Within rev-vdW-DF2, AlH₃ on Al/Rh-terminated RhAl(110) is found to have a nearest surface Rh distance from adsorbate Al of 2.44 Å, a shortest aluminum-aluminum bond from adsorbate to surface of 2.96 Å, a nearest surface Rh distance from adsorbate H of 1.65 Å and a largest Al-H bond length inside the adsorbate of 2.02 Å. Within rev-vdW-DF2, Al(CH₃)₃* on CH₃-precovered Rh(111), 3.0 CH₃ nm⁻² (surface cell area 1.01 nm²) (remark: the search may have missed a lower arrangement of the layer) is found to have a nearest surface Rh distance from adsorbate Al of 2.45 Å, a nearest surface Rh distance from adsorbate C of 2.16 Å and a largest Al-C bond length inside the adsorbate of 2.37 Å.